Simulation summary

With r²SCAN+rVV10, we obtain for C12H20N2O2 (space group C2/c) a stiffness matrix element C46 of -0.1 GPa. Calculations on CaSnN₂ (space group R-3m, No. 166) with r²SCAN shifted to the HSE06 gap yield a real part of the refractive index at 589 nm with the electric field perpendicular to c of 2.64 and a refractive index nc at 589 nm of 2.52. With r2SCAN meta-GGA, we obtain for Y₃ScRh (space group C2/m, No. 12) a site-projected magnetic moment of Sc of 0.10 Bohr magnetons. Calculations on Pd₆Cu₂Au (space group Fmmm, No. 69) with r2SCAN meta-GGA yield an E_form of -0.07 eV per atom.